First-principles data

monoclinic Ba2CN2I2 [C2/m], (0 1 0) slab, thickness t = 7.1 Å by HSE06 → E_vac − E_CBM 1.52 eV
CdI2-type VBr2 [P-3m1], sheet, 4 layers by MS0 (remark: not the ground state) → E_vac − E_CBM 2.65 eV
BaSbO2Cl [Cmcm], (100) surface, 5.8 Å film by sX-LDA → E_vac − E_CBM 3.97 eV
LaOBr, (101) film, about 14 Å thick, with Bi for the outermost La by HSEsol → E_vac − E_CBM 2.87 eV
rhombohedral Pb2CGe [R3m], (11-20) slab, thickness t = 8.1 Å by PBEsol → E_vac − E_CBM 3.84 eV
rhombohedral ordered Cd0.6Hg0.4Se [R3m], (11-20) slab, thickness t = 8.6 Å by BEEF-vdW → E_vac − E_CBM 4.77 eV
monoclinic RbAuSeS2 [C2/c], (1 1 0) slab, thickness t = 10.9 Å by WC → E_vac − E_CBM 3.55 eV
monoclinic Ga2SSe2 [Cm], (0 1 0) slab, thickness t = 5.6 Å by HSE06 → E_vac − E_CBM 3.87 eV
trigonal BaSbAsO6 [P312], (11-20) slab, thickness t = 5.1 Å by BEEF-vdW → E_vac − E_CBM 4.62 eV
rhombohedral ordered Rb0.8K0.2H [R-3m], (11-20) slab, thickness t = 8.3 Å by HSE06 → E_vac − E_CBM 0.71 eV
monoclinic In3PSb2 [Cm], (0 1 0) slab, thickness t = 6.7 Å by optPBE-vdW → E_vac − E_CBM 4.49 eV
monoclinic cobalt phosphosulfide [P21/c], (0 0 1) slab, thickness t = 13.3 Å by LDA → E_vac − E_CBM 5.08 eV
orthorhombic WSeTe [Pmmn], 2D slab, layer count 2 by LDA → E_vac − E_CBM 3.90 eV
cotunnite-type manganese(II) fluoride, (0 0 1) slab, thickness t = 13.7 Å by r2SCAN (remark: not the ground state) → E_vac − E_CBM 3.62 eV
tetragonal Mg2NF [I41/amd], (0 0 1) slab, thickness t = 7.5 Å by PBEsol → E_vac − E_CBM 2.38 eV
monoclinic KHgS [C2/m], (0 0 1) slab, thickness t = 21.3 Å by r2SCAN → E_vac − E_CBM 1.87 eV
α-zirconium nitride chloride, 2D slab, layer count 2 by HSE06+D3(BJ) → E_vac − E_CBM 4.26 eV
Ag2HgSiSe3Te [Cm], (010) surface, 16.7 Å film by mBEEF → E_vac − E_CBM 4.95 eV
tetragonal BeCd3S4 [I-42m], (1 0 0) slab, thickness t = 5.6 Å by HSE06 → E_vac − E_CBM 4.96 eV
Ba2Si3O8 [P21/c], (001) surface, 13.9 Å film by vdW-DF2 → E_vac − E_CBM 2.97 eV
SrTa2O6 [P-31m], (11-20) surface, 10.6 Å film by r2SCAN+rVV10 → E_vac − E_CBM 3.34 eV
monoclinic W3S4Te2 [Cm], 2D slab, 1-layer-thick film by r2SCAN (remark: doubtful) → E_vac − E_CBM 3.16 eV
Sc2CrH6 [Fm-3m], (111) surface, 7.5 Å film by HSE06 → E_vac − E_CBM 1.84 eV
Ca2RhF8 [C2/m], (001) surface, 8.5 Å film by HSE12s (remark: doubtful: this k-mesh is coarse for a metal) → E_vac − E_CBM 5.50 eV
trigonal Ba2SeH2 [P-3m1], (10-11) slab, thickness t = 6.9 Å by HISS → E_vac − E_CBM 1.21 eV
orthorhombic CdHg2Se2Te [Cmc21], (1 0 0) slab, thickness t = 6.6 Å by LDA → E_vac − E_CBM 4.24 eV
orthorhombic rubidium metavanadate [Pbcm], (0 1 0) slab, thickness t = 22.6 Å by mBEEF → E_vac − E_CBM 3.49 eV
monoclinic Pb3SSe2 [P21/m], (0 1 0) slab, thickness t = 8.5 Å by optPBE-vdW → E_vac − E_CBM 3.68 eV
Ga3NPSb [Cm], (010) surface, 3.7 Å film by LDA → E_vac − E_CBM 3.71 eV
HfSnPtSe6, Se_Pt⁰ defect in a sheet, 36-atom supercell by r2SCAN+D3(BJ)-ATM → E_vac − E_CBM 5.01 eV
rhombohedral PbBi2Po4 [R-3m], 2D slab, 1-layer-thick film by rVV10 → E_vac − E_CBM 4.61 eV
monoclinic Zn5SSe2Te2 [Cm], (0 1 0) slab, thickness t = 8.2 Å by r2SCAN → E_vac − E_CBM 3.36 eV